First-principles data

DFT-r2SCAN gives a Ga atom (bonded to 4 O; 3.42 Å from the defect) (the lower in shift of 2 such) at interstitial H (charge +1; as a hydroxyl; nearest metals Ga at 2.3 Å, Zn at 2.6 Å, Zn at 2.7 Å, Ga at 2.9 Å and In at 3.1 Å) in amorphous InGaZnO4 of low density (5.53 g/cm³) (remark: not checked against measurements; a learned potential made the glass; without the cell's charged background, about 0.2 eV higher per unit of positive charge; with the core hole its sign may differ) an initial-state Ga 1s core-level binding energy shift relative to the Ga average in the defect-free film of 0.22 eV and a Ga 1s binding energy shift without final-state effects, relative to the same atom in the absence of the defect of 0.07 eV.